trigonal H$_{2}$P$_{2}$ZrO$_{6}$ (P-3) by HSE06+D3 => calculated lowest direct band-gap energy E$_{dir}$ 6.178 eV
tetragonal MgSeO$_{4}$ (1 0 0) (I-4), 13.5 Å film by N12-SX => calculated lowest direct band-gap energy E$_{dir}$ 5.453 eV
PtSe2 (R-3m), sheet, 3 layers by HSE => calculated lowest direct band-gap energy E$_{dir}$ 1.477 eV
trigonal ordered AlAs$_{0.25}$Sb$_{0.75}$ (11-20) (P3m1), 8.5 Å film by HSE => calculated lowest direct band-gap energy E$_{dir}$ 1.912 eV